Computed values

LDA predicts that Ta₂V₃C₄ [C2/m] has a bulk modulus of 286 GPa.
r2SCAN gives SrCu₃Al₅ [Cmcm] a bulk modulus of 84 GPa.
r2SCAN+U predicts that Pb₂CoWO₆ [C2/m] has a bulk modulus of 149 GPa.
r2SCAN+D4 gives Ta2Te3 [C2/m] a bulk modulus of 39 GPa.
r2SCAN predicts that Na2ZrSiO5 [P21/c] has a bulk modulus of 105 GPa.
r2SCAN+rVV10 gives NaZn2F5 [Cmcm] a bulk modulus of 72 GPa.
r2SCAN+rVV10 gives Nb₂Se [P4/nmm] a bulk modulus of 83 GPa.
r2SCAN predicts that Hf₂Ti₂N₃ [C2/m] has a bulk modulus of 232 GPa.
r2SCAN predicts that MnAuSn [F-43m] has a bulk modulus of 91 GPa.
r2SCAN+rVV10 predicts that CaY2Te4 [P2/m] has a bulk modulus of 37 GPa.
r2SCAN predicts that D022 TaNi3 [I4/mmm] has a bulk modulus of 244 GPa.
r2SCAN predicts that Mn9Co8NiAl18 [C2/m] has a bulk modulus of 112 GPa.
r2SCAN gives YNiBC [P4/nmm] a bulk modulus of 169 GPa.
PBEsol gives W7Mo [R-3m] a bulk modulus of 318 GPa.
r2SCAN+rVV10 gives Sc3GeSe2 [Fddd] a bulk modulus of 86 GPa.
r2SCAN+U predicts that Fe₅Cr(PO₄)₆ [P1] has a bulk modulus of 116 GPa.